DFT results

TPSS gives In4AsSb3 in R3m a density of states within about 0.2 eV of the Fermi level of 0.042 states/eV per atom.